Within r²SCAN, an O atom (bonded to 3 In and 1 Ga; 2.90 Å from the defect) (the lower in coupling of 2 such) at an O vacancy (charge 0; the missing O was bonded to 3 In and 1 Ga; nearest metals Ga at 1.6 Å, In at 2.0 Å, In at 2.3 Å, In at 2.7 Å and Ga at 3.4 Å) in amorphous In-Ga oxide (In:Ga = 3:1) (remark: such values missed their lab check; a learned potential made the glass; it may ionize in a larger cell) is found to have a ¹⁷O quadrupole coupling C_Q (eQV_zz/h) of -3.13 MHz and a η (EFG) of 0.72.